Calculated properties

ZrAgSn (space group #186), 119Sn Mössbauer spectroscopy
functional: DFT-r2SCAN
tin isomer shift referenced to SnO2 or CaSnO3: 1.60 mm/s
Sn Mössbauer ΔE_Q: -0.38 mm/s
electric field gradient V_zz at Sn: 4.54 ×10²¹ V/m²
asymmetry parameter of the electric field gradient at Sn: 0.00

TaPdPtCu (space group #119)
functional: DFT-r2SCAN
plasma energy ħω_p: 2.47 eV
square root of the mean-square Fermi velocity: 3.06 ×10⁵ m/s
λ × ρ_0: 30.5 ×10⁻¹⁶ Ω m²
lowest plasma frequency ω_p: 1.89 eV
max. plasma freq.: 2.71 eV
product of resistivity and electron mean free path along the most favourable axis: 29.0 ×10⁻¹⁶ Ω m²

PbSe (space group #63)
functional: r²SCAN+rVV10
remark: elastically unstable
elastic stiffness C44: 13.4 GPa
elastic stiffness C55: 60.4 GPa
elastic stiffness C66: -0.6 GPa

Pt2Ag7Au2 (space group #12)
functional: DFT-r2SCAN
N(E_F) with SOC: 0.32 per eV per atom

Ba6Sb2PN (space group #14)
functional: r²SCAN+rVV10
V/N: 38 Å3/atom

NbW4Mo (space group #12)
functional: DFT-r2SCAN
DOS(E_F): 0.37 per eV per atom

BaAs2 (space group #14)
functional: r²SCAN+rVV10
electron band mass: 0.44 m₀

Fe2Zn (space group P-3m1)
functional: DFT-r2SCAN
site-projected magnetic moment of Fe: 2.57 μ_B
site-projected magnetic moment of Zn: -0.08 μ_B